alpha-gadolinium sesquisulfide | r²SCAN+rVV10 | calculated E_g (direct): 0.85 eV
triclinic HgHf(BO3)2 (P1, #1) | r²SCANh | magnetization M: 0.00 μ_B/atom
tetragonal K2CdGeO4 (I-4, #82) | HSE06 | calculated E_g (direct): 4.04 eV
orthorhombic Li2Mn2OTe2 (Cmcm, #63) | r2SCAN | largest site-resolved magnetic moment: 3.70 Bohr magnetons | net magnetization: 0.00 T | energy advantage of parallel spin alignment over the best alternative arrangement: -161 meV per magnetic atom
orthorhombic Mo13Fe3Pt16 (Cmmm, #65) | r2SCAN | enthalpy of formation: -0.26 eV per atom
KTiBr3 (P63/mmc) | r²SCAN+rVV10 | magnetization M: 0.00 μ_B/atom
HfBe2C2 (P-3m1) | HSE06 | magnetization M: 0.00 μ_B/atom
triclinic Cs2NiTcO6 (P-1, #2) | r²SCAN+U | ρ_calc: 4.15 g/cm3 | decomposition energy (negative if stable): 63 meV per atom